AlInS3 in C2/m, atomically thin sheet, 1L by r2SCAN+D3(BJ)-ATM -> cleavage energy 0.24 J m⁻²
MgSe2 in Pnnm, neutral interstitial Mg, 24-atom supercell by HSE -> calculated max. energy gap near EF 1.851 eV, calculated energy separation between the highest filled and lowest empty states 1.851 eV
ordered Cs0.5Li0.5Cl in P4/nmm by PET-OMAD-S (machine-learned potential) -> ΔEf -1.95 eV/atom
IrMg4PtSi2 in P-6m2, (11-20) surface plane, 8.4 Å thick layer by LDA -> density of states within about 0.2 eV of the Fermi energy 0.285 states/eV per atom